Simulation summary

Crystal & Symmetry & Functional & Highest spin magnetic moment among all atomic sites [μB] \\
\hline
CsRbIrClBr5 & Imm2 & SCAN+rVV10 & 0.689 \\